Within r2SCAN ΔSCF on r2SCAN+rVV10 geometries, an O atom (bonded to C and Al, and to Si of the surface) of intact adsorbed AlMe2(OiPr) on amorphous SiO2 bearing 4.1 OH groups per square nanometer (adsorbate coverage of 0.69 per nm²) (remark: its lab check passed, but had no case like this; one small patch, and a learned potential made the glass; the surface is metastable, as it has a lower form; at best metastable, as a reacted form is lower) is found to have an E_B(O 1s) (adsorbate-free surface E_vac = 0, calibrated to one experimental line) of 538.70 eV, a ΔE_B(O 1s) relative to the substrate line of 0.49 eV, an initial-state contribution to the O 1s core-level shift relative to the substrate peak of 0.77 eV and a final-state (screening) contribution to the O 1s binding energy shift from the substrate line of -0.28 eV.

the reaction H2* → 2 H* on Ru(0001) precovered with 2.9 tmm per nm² (1.02 nm² cell, tmm: trimethylenemethane) was studied in RPBE//rev-vdW-DF2, where its E_TS − E(separately adsorbed products) equals 0.53 eV, its apparent activation energy relative to the gas-phase reactant equals 0.15 eV and its transition-state energy relative to that on the clean surface, both referenced to the gas phase equals 0.39 eV.

Within HSE06 on r2SCAN geometries, a Zn atom (bonded to 4 O; 3.71 Å from the defect) at interstitial H (charge -1; as a hydroxyl; nearest metals Zn at 2.5 Å, Zn at 2.5 Å, Zn at 2.7 Å, Zn at 3.2 Å and Zn at 3.6 Å) in a-InGaZnO4 (low density, 5.53 g/cc) (remark: such values missed their lab check; a learned potential made the glass; it may ionize in a larger cell; metals trap two of the electrons, and in HSE06 such forms are almost never as stable as charge +1; includes a lasting rearrangement of the glass) is found to have a ⁶⁷Zn quadrupole coupling C_Q (eQV_zz/h) of 27.7 MHz.